An O atom (bonded to 2 In and 1 Ga; 3.94 Å from the defect) at interstitial H (charge -1; as a hydroxyl; nearest metals Zn at 2.5 Å, In at 2.8 Å, Ga at 2.9 Å, In at 2.9 Å and Ga at 3.5 Å) in amorphous InGaZnO4 of low density (4.75 g/cm³) was studied in r2SCAN (remark: such values missed their lab check; a learned potential made the glass; it may ionize in a larger cell; metals trap two of the electrons, and in HSE06 such forms are almost never as stable as charge +1; includes a lasting rearrangement of the glass), where its ¹⁷O QCC (C_Q) equals 6.21 MHz and its electric-field-gradient (EFG) asymmetry η equals 0.05.